DFT results

trigonal PtMoTe<sub>4</sub> [P-3m1] | PBEsol+DMFT | largest lasting moment of a d shell in the paramagnet: 1.893 μB | largest instantaneous moment of a d shell: 2.509 μB
orthorhombic PbSn<sub>3</sub>Mo<sub>2</sub> [Fmm2] | PBEsol+DMFT | largest lasting moment of a d shell in the paramagnet: 0.155 μB | largest instantaneous moment of a d shell: 1.756 μB | mass enhancement of the quasiparticles: 1.128
tetragonal Ti<sub>2</sub>Ta<sub>2</sub>GeSi [P4mm], shear strain of +2.25% between the [110] and [001] directions | PBEsol+DMFT | largest lasting moment of a d shell in the paramagnet: 0.202 μB | largest instantaneous moment of a d shell: 1.651 μB | mass enhancement of the quasiparticles: 1.182
cubic IrNbTaTi [F-43m] | PBEsol+DMFT | largest lasting moment of a d shell in the paramagnet: 0.163 μB | largest instantaneous moment of a d shell: 1.727 μB | mass enhancement of the quasiparticles: 1.100
tetragonal Zn<sub>2</sub>BeMnO<sub>4</sub> [I-42m], [110] axis strained uniaxially by -0.8% | PBEsol+DMFT | largest lasting moment of a d shell in the paramagnet: 4.817 μB | largest instantaneous moment of a d shell: 4.836 μB
half-Heusler IrTiAs, P = 2 GPa | PBEsol+DMFT | largest lasting moment of a d shell in the paramagnet: 0.043 μB | largest instantaneous moment of a d shell: 1.540 μB
trigonal HfVS<sub>3</sub>Se [P3m1] | PBEsol+DMFT | largest lasting moment of a d shell in the paramagnet: 0.957 μB | largest instantaneous moment of a d shell: 1.970 μB | mass enhancement of the quasiparticles: 1.921
cubic AuPd<sub>4</sub>Hf [F-43m] | PBEsol+DMFT | largest lasting moment of a d shell in the paramagnet: 0.029 μB | largest instantaneous moment of a d shell: 0.719 μB | mass enhancement of the quasiparticles: 1.061
fluorite-type CoSi2 [Fm-3m], -3% uniaxial strain along [111] | PBEsol+DMFT | largest lasting moment of a d shell in the paramagnet: 0.054 μB | largest instantaneous moment of a d shell: 1.267 μB | mass enhancement of the quasiparticles: 1.102
monoclinic NiMg<sub>2</sub>N<sub>2</sub> [C2/m], +3% biaxial strain in (001), no Poisson relaxation | PBEsol+DMFT | largest lasting moment of a d shell in the paramagnet: 0.061 μB | largest instantaneous moment of a d shell: 1.058 μB | mass enhancement of the quasiparticles: 1.270
FeCoNi2 [P4/mmm], -2% biaxial strain in the (001) plane | PBEsol+DMFT | largest lasting moment of a d shell in the paramagnet: 2.316 μB | largest instantaneous moment of a d shell: 2.622 μB
WMnFeAl [F-43m] | PBEsol+DMFT | largest lasting moment of a d shell in the paramagnet: 0.096 μB | largest instantaneous moment of a d shell: 1.778 μB | mass enhancement of the quasiparticles: 1.224